intermetallic Mn₂RuSn in Pmmn, #59 was studied in r²SCAN, where its G-modulus equals 37 GPa and its modulus of elasticity equals 101 GPa.